Calculated properties

With a mean-field microkinetic model on rev-vdW-DF2 (worse than guessing on published processes), we obtain for the Ru(cymene)(chd)/purge/N2H4/purge sequence for thermal ALD of Ru on Ru(10-15) (doses: 10 Pa for 2 s then 100 Pa for 10 s, with 5 s purges, chd: 1,3-cyclohexadiene, cymene: p-cymene) (remark: this model missed its lab check; every site acts as a step edge in the model; the precursor already loosens a ligand as it lands; the model has no sink for the precursor's carbon, so any that stays limits growth; by-products leave only because the model's crowding weakens their binding; self-limited growth; not yet steady; growth that counts as self-limited may still rise with the dose) a net Ru growth per cycle at 400 °C of 18 atoms/nm².